Simulation summary

With MACE-MPA-0 (machine-learned potential), we obtain for trigonal H1 Mg1 Sb1 Sr1 (P3m1, No. 156) a lowest optical phonon at the zone centre (negative if imaginary) of 83.89 cm⁻¹.